Calculations on the band of the skeletal bend at W bonded to five F and three Ru (mixed with the Ru-F stretch of F bonded to Ru and W; the higher in wavenumber of 2 such; one mode per cell) at the reacting site after the step WF6 → WF5* + F* on clean Ru(0001) surface (1.0 nm² surface cell) with rev-vdW-DF2 (remark: such values missed their lab check in r2SCAN+rVV10; the product may have lower forms) yield a band position (harmonic approximation) of 345 1/cm.

Calculations on a Si-on-As substitution adjacent to a missing As atom in zinc-blende gallium(III) arsenide (charge 0, C1 symmetry, local vibrational mode: the highest of 3) with RPBE at r2SCAN's lattice yield a harmonic mode frequency ω (64-site supercell, Brillouin zone sampled at one point) of 394 1/cm.

Calculations on the band of the O-H stretch of OH bonded to Si (one mode per cell) at the reacting site before the step O-SiMe3* + MoO2Cl2 → O-MoO2Cl* + SiMe3Cl (earlier: SiMe3(NMe2) binds at O-H and loses NMe2 as HNMe2) on α-cristobalite SiO$_{2}$(101) surface with 4.9 single silanol groups per nm² (1.6 nm² surface cell) with rev-vdW-DF2 (remark: such values missed their lab check in r2SCAN+rVV10) yield a band position (harmonic approximation) of 3653 1/cm.

Calculations on the band of the rock of NH2 bonded to Si (2 modes per cell) at the reacting site before the step N-H* + SiMe3(NMe2) → N-SiMe3* + HNMe2 on β-Si3N4(10-10) with 4.5 NH2 and 4.5 NH per nm² (1.3 nm² cell) with rev-vdW-DF2 (remark: such values missed their lab check in r2SCAN+rVV10) yield an intensity-weighted average harmonic wavenumber of 921 1/cm.

With r²SCAN, we obtain for B on Ga's site next to Cd on Ga's site in wurtzite GaN [P63mc] (charge -1, C1 symmetry, local vibrational mode: the 2nd highest of 7) (remark: may lie within the host's longitudinal optical band) a harmonic wavenumber ν̃ of 766 1/cm and a harmonic vibrational frequency with the defect's ¹¹B replaced by ¹⁰B of 777 1/cm.

With rev-vdW-DF2, we obtain for the band of the C-C stretch of CH bonded to two C (mixed with the Si-C stretch of C bonded to two C and Si; bend of CH bonded to two C; the 3rd highest in wavenumber of 3 such; one mode per cell) at the reacting site after the step O-H* + SiPh(OMe)3 → O-SiPh(OMe)2* + MeOH on hydroxyl-covered (0001) face of alpha-Al$_{2}$O$_{3}$ with 15.3 bridged OH groups/nm² (1.4 nm² surface cell) (remark: such values missed their lab check in r2SCAN+rVV10; the product may have lower forms) a band position (harmonic approximation) of 1108 1/cm.

With RPBE, we obtain for Ta on W's site next to interstitial H in 2H-WS2 [P63/mmc] (2H polytype, at the measured lattice, charge 0, C2v symmetry, local vibrational mode: the 3rd highest of 4) a harmonic wavenumber ν̃ of 689 1/cm.

Calculations on a Si-on-In substitution adjacent to a H interstitial defect in cubic indium(III) phosphide [F$\bar{4}$3m] (charge 0, C3v symmetry, local vibrational mode: the 6th highest of 7, mostly of atoms other than the defect's H and Si, degenerate, in a phonon gap) with r²SCAN (remark: its lab check passed, but had no case like this) yield a harmonic wavenumber ν̃ of 283 1/cm.

With rev-vdW-DF2, we obtain for the band of the Ti-N stretch of N bonded to Hf and five Ti (mixed with the motion of the slab's own bonds; one mode per cell) at the reacting site after the step HfCl4 → HfCl3* + Cl* on pristine TiN(100) (1.2 nm² surface cell) (remark: such values missed their lab check in r2SCAN+rVV10; the product may have lower forms) a band position (harmonic approximation) of 475 1/cm.

Calculations on the band of the Ga-O stretch of OH bonded to Ga and Hf (mixed with the Hf-O stretch of OH bonded to Ga and Hf; one mode per cell) at the reacting site after the step O-HfCl3* + H2O → O-HfCl2(OH)* + HCl (earlier: HfCl4 binds at O-H and loses Cl as HCl) on amorphous InGaZnO$_{4}$ with 6.9 OH/nm² (1.2 nm² surface cell) with r2SCAN+rVV10 (remark: such values missed their lab check in r2SCAN+rVV10; one small patch, and a learned potential made the glass; other bonds also changed, which the equation doesn't show; the product may have lower forms; less sure, as it couples to atoms that were held) yield a band position (harmonic approximation) of 461 1/cm and a ν̃_harm with H replaced by ²H of 449 1/cm.

Calculations on the band of the bend of SiH bonded to three Si (2 modes per cell) beside the reacting site before the step Si2H6(g) → SiH3* + SiH3* (at two bonded surface atoms (bare Si and bare Ge)) on Si(110) surface with all other sites capped by H (1.3 nm² surface cell) with PBEsol yield an intensity-weighted average harmonic wavenumber of 590 1/cm.

Calculations on a Si-on-Ge substitution adjacent to an Y-on-Ge substitution in quartz-type germania (charge -1, C1 symmetry, local vibrational mode: the highest of 7, mainly a stretch of O-Si) with HSE06 at r2SCAN's lattice (remark: its lab check passed, but had no case like this; the structure may be metastable in r2SCAN) yield a harmonic wavenumber ν̃ of 1073 1/cm.

Calculations on the band of the bend of OH bonded to Al and Hf (mixed with the Al-C stretch of CH3 bonded to Al and Hf; the lower in wavenumber of 2 such; one mode per cell) at the reacting site after the step O-H* + AlMe3 → O-AlMe2* + CH4 on hydroxylated ($\bar{1}$11)-oriented monoclinic HfO$_{2}$ surface with 2.3 × 10¹⁴ terminal and 2.3 × 10¹⁴ bridging OH per cm² (1.3 nm² surface cell) with r2SCAN+rVV10 (remark: such values missed their lab check in r2SCAN+rVV10; the product may have lower forms) yield a band position (harmonic approximation) of 554 1/cm.

With r²SCAN, we obtain for a N-on-O substitution adjacent to a missing O atom in cuprite (copper(I) oxide) (charge -1, Cs but nearly C3v symmetry, local vibrational mode: the 3rd highest of 3) (remark: its lab check passed, but had no case like this; the structure may be metastable in r2SCAN) a harmonic wavenumber ν̃ of 690 1/cm and a harmonic vibrational frequency with the defect's ¹⁴N replaced by ¹⁵N of 673 1/cm.

With rev-vdW-DF2, we obtain for the band of the twist of CH2 bonded to C and Ir (mixed with the bend of CH bonded to two C and Pt; one mode per cell) at the reacting site after the step Pt(MeCp)Me3 → C9H15Pt* + H* (Pt(MeCp)Me3 dissociates at a C-H bond of the ring's methyl) on Ir(111), with a quarter layer of O in fcc hollows (2×2) (1.0 nm² cell) (remark: such values missed their lab check in r2SCAN+rVV10; the product may have lower forms) a band position (harmonic approximation) of 1040 1/cm.

With PBEsol, we obtain for the band of the skeletal bend at N bonded to two Al and two C (mixed with the symmetric Al-N stretch of N bonded to two Al and two C; one mode per cell) at the reacting site after the step SiMe3* → SiMe2* + Me* (earlier: SiMe3(NMe2) dissociates at its bond to NMe2) on clean Al(111) surface (1.1 nm² surface cell) (remark: such values missed their lab check in r2SCAN+rVV10; the product may have lower forms) a band position (harmonic approximation) of 475 1/cm.

Calculations on the band of the N-C stretch of CH3 bonded to N (mixed with the N-C stretch of CH2 bonded to C and N; C-C stretch of CH3 bonded to C; the higher in wavenumber of 2 such; 2 modes per cell) at the reacting site after the step Ge-H* + Hf(NEtMe)4 → Ge-Hf(NEtMe)3* + HNEtMe on Ge(100)-(2×1)-H phase with all dimers doubly occupied as H–Ge–Ge–H (1.3 nm² surface cell) with rev-vdW-DF2 (remark: the product may have lower forms) yield an intensity-weighted average harmonic wavenumber of 1115 1/cm.

With RPBE, we obtain for a P-on-S substitution adjacent to a missing Mo atom in molybdenite (molybdenum disulphide) [P6$_{3}$/mmc] (2H polytype, at the measured lattice, charge -3, C1 but nearly Cs symmetry, local vibrational mode: the highest of 2, mainly a stretch of S-P) (remark: the structure may be metastable in r2SCAN) a harmonic wavenumber ν̃ of 508 1/cm.

Calculations on a Si-on-Ga substitution adjacent to interstitial O in beta-gallium(III) oxide (charge +1, at a 4-fold site of Ga and a 3-fold site of O, Cs symmetry, local vibrational mode: the 3rd highest of 5) with PBEsol at r2SCAN's lattice (remark: its lab check passed, but had no case like this) yield a harmonic wavenumber ν̃ of 912 1/cm.

Calculations on C on N's site next to N on O's site in Si2N2O [Cmc21] (charge +2, C1 symmetry, local vibrational mode: the highest of 2, mainly a stretch of N-C) with PBEsol at r2SCAN's lattice (remark: its lab check passed, but had no case like this) yield a harmonic wavenumber ν̃ of 1373 1/cm.

With PBEsol, we obtain for the band of the Rh-C stretch of CH3 bonded to Al and Rh (one mode per cell) at the reacting site after the step AlMe3 → AlMe2* + Me* on clean Rh(111) surface (1.0 nm² surface cell) (remark: such values missed their lab check in r2SCAN+rVV10; the product may have lower forms) a band position (harmonic approximation) of 436 1/cm.

With rev-vdW-DF2, we obtain for the band of the rock of CH3 bonded to C (mixed with the bend of CH bonded to two C and N; C-C stretch of CH3 bonded to C; the 2nd highest in wavenumber of 8 such; 4 modes per cell) at the reacting site after the step SiH3(NiPr2) → SiH3* + NiPr2* on bare Mo(110) (1.1 nm² cell) (remark: such values missed their lab check in r2SCAN+rVV10; the product may have lower forms) an intensity-weighted average harmonic wavenumber of 1088 1/cm.

With PBEsol, we obtain for the band of the O-H stretch of hydrogen-bonded OH bonded to two Zr (2 modes per cell) at the reacting site before the step O-H* + HfCl4 → O-HfCl3* + HCl on hydroxyl-covered monoclinic ZrO$_{2}$(001) with 7.5 bridged OH groups per nm² (1.1 nm² surface cell) (remark: such values missed their lab check in r2SCAN+rVV10) an intensity-weighted average harmonic wavenumber of 3313 1/cm.

Calculations on N on Se's site next to N on Se's site in 2H-WSe2 [P63/mmc] (2H polytype, at the measured lattice, charge 0, Cs symmetry, local vibrational mode: the 3rd highest of 8, shared by the defect's N and N) with r²SCAN yield a harmonic wavenumber ν̃ of 591 1/cm and a harmonic wavenumber ν̃ with both of the defect's nitrogen-14 atoms replaced by nitrogen-15 of 572 1/cm.

With rev-vdW-DF2, we obtain for the band of the rock of CH3 bonded to N (mixed with the skeletal bend at N bonded to two C and two La; the 4th highest in wavenumber of 4 such; one mode per cell) at the reacting site after the step SiMe3(NMe2) → SiMe3* + NMe2* on adsorbate-free hexagonal La$_{2}$O$_{3}$(0001) (1.2 nm² surface cell) (remark: such values missed their lab check in r2SCAN+rVV10; the product may have lower forms) a band position (harmonic approximation) of 492 1/cm.

With r²SCAN, we obtain for Mg on C's site next to interstitial C in C [Fd-3m] (charge -1, C1 but nearly Cs symmetry, further mode above the host's phonon bands: the highest of 3, largest on a C with 4 C as neighbours) a harmonic wavenumber ν̃ of 1453 1/cm.

With r²SCAN, we obtain for a Si-on-Y substitution adjacent to a Si-on-Y substitution in cubic yttria [Ia$\bar{3}$] (charge +2, C1 symmetry, local vibrational mode: the highest of 8) (remark: its lab check passed, but had no case like this) a harmonic wavenumber ν̃ of 854 1/cm, a harmonic LVM frequency (²⁸Si → ³⁰Si at both defect Si atoms) of 845 1/cm and a ¹⁸O-labelled mode wavenumber in the harmonic approximation (label replacing one ¹⁶O at 1.66 Å from the Si of the defect) of 840 1/cm.

With PBEsol at r2SCAN's lattice, we obtain for a missing Be atom adjacent to a H interstitial defect in wurtzite beryllia [P6$_{3}$mc] (charge -1, Cs symmetry, local vibrational mode: the 2nd highest of 3, a bend or wag of H across its bond to O) (remark: may lie within the host's longitudinal optical band) a harmonic wavenumber ν̃ of 1082 1/cm.

Calculations on a B-on-Si substitution adjacent to an O interstitial defect in zinc-blende SiGe (an ordered alloy, charge -1, C1 but nearly Cs symmetry, local vibrational mode: the 3rd highest of 6, mainly a stretch of Ge-B) with r²SCAN (remark: the structure may be metastable in r2SCAN; less sure, as it changed much with one k-point) yield a harmonic wavenumber ν̃ of 542 1/cm and a harmonic vibrational frequency with the defect's ¹¹B replaced by ¹⁰B of 567 1/cm.

Calculations on the band of the antisymmetric N-C stretch of CH3 bonded to N (mixed with the rock of CH3 bonded to N; the lower in wavenumber of 2 such; one mode per cell) at the reacting site after the step SiMe3(NMe2) → SiMe3* + NMe2* on clean Cu(111) surface (0.9 nm² surface cell) with PBEsol (remark: such values missed their lab check in r2SCAN+rVV10; the product may have lower forms) yield a band position (harmonic approximation) of 1012 1/cm.

Calculations on an O-on-P substitution adjacent to a Si-on-Ga substitution in zinc-blende gallium(III) phosphide (charge 0, Cs symmetry, local vibrational mode: the 2nd highest of 6, an asymmetric P-Si-P stretch) with PBEsol at r2SCAN's lattice yield a harmonic mode frequency ω (64-site supercell, Brillouin zone sampled at one point) of 477 1/cm.